First-principles data

DD-RSH-CAM run on Mg1 Se1 Te2 Zn2 (Imm2, orthorhombic) finished: calculated minimum vertical band gap = 2.939 eV
r²SCAN run on HgCd4STe4 (R3m), +1.6% biaxial strain in the (0001) plane, other dimensions held finished: average nearest-neighbor distance ⟨dNN⟩ = 2.777 Å, minimum first-shell coordination distance d_min of Hg = 2.846 Å, longest Hg bond length in the first coordination shell = 2.855 Å
HSE06 run on Al2 Ga1 Hf1 (I4/mmm, tetragonal) finished: ΘD (elastic) = 443.9 K
r2SCAN+rVV10+SOC run on Ag5 Cu4 (I4/mmm, tetragonal) finished: formation energy per atom = 0.1 eV atom⁻¹
AM05 run on BaSrCu3O5 (Amm2), -1% biaxial strain in the (001) plane finished: D(E) averaged from about 0.2 eV below to about 0.2 eV above EF = 0.331 states/eV per atom, strain energy = 1.541 meV/atom, mean in-plane stress σ∥ (positive = tensile) = -1.716 GPa
LDA run on C1 N1 Ta2 (P-3m1, trigonal) finished: formation energy per atom = -0.8 eV atom⁻¹
AM05 run on Pd1 Pt1 Si4 (P4/mmm, tetragonal) finished: formation energy per atom = -0.4 eV atom⁻¹
HSE06 run on Ag1 Cu3 Fr2 Rb2 Te4 (Cm, monoclinic) finished: density = 5.720 g/cc, average nearest-neighbor distance ⟨dNN⟩ = 3.038 Å, unit cell dimension a = 23.87 Å, cell length b = 4.605 Å, lattice parameter c = 7.995 Å, cell angle beta (conventional cell) = 109.6 deg
CAM-B3LYP run on C (Fd-3m, cubic), -1.2% isotropic strain within the (110) plane finished: calculated minimum vertical band gap = 10.03 eV, strain energy = 7.009 meV/atom, mean in-plane stress σ∥ (positive = tensile) = -16.57 GPa; vs expt.: unstrained C (diamond, Fd-3m): smallest direct gap 7.4 eV (single crystal, 300 K, type IIa, optical)
SevenNet-0+D3(BJ) (machine-learned potential) run on Ba1 Hf1 O8 Sb2 (C2/m, monoclinic) (remark: without LO-TO splitting) finished: top zone-centre optical mode = 820 cm⁻¹
r²SCAN run on Cs3 Na1 Se1 (Pm-3m, cubic) (remark: doubtful) finished: direction-averaged hole mass mh (harmonic mean) = 1.231 m₀
LDA run on Cu1 F3 (C2/m, monoclinic) finished: calculated energy gap = 0.4 eV
HSE12 run on Cu1 S1 Te1 Y1 (Cm, monoclinic) finished: CBM effective mass = 0.71 m₀
PET-OMAD-S (machine-learned potential) run on IrRh3 (I4/mmm) finished: volume per atom = 14 A^3/atom
r2SCAN+SOC run on CsRb2Au3Br6 (C2/m) finished: calculated energy gap = 3.3 eV
HSE06 run on Cr1 Mo3 V4 (Fmmm, orthorhombic) finished: calculated energy gap = 0.0 eV